vanadium monoselenide (Cmcm, No. 63) by DFT (LDA) => largest spin moment on one atom 2.522 μB
C8H24N6NiO4 (P-1, No. 2) by hybrid DFT (HSE06) => largest spin moment on one atom 1.679 μB